Simulation summary

Ta2Mo2CN3 (C2/m); PBEsol; average nearest-neighbor distance at the 6-coordinate Mo site 2.173 angstrom
MoSn2S3Se3 (Cm); r²SCAN+rVV10; average nearest-neighbor distance at the 6-coordinate Mo site 2.511 angstrom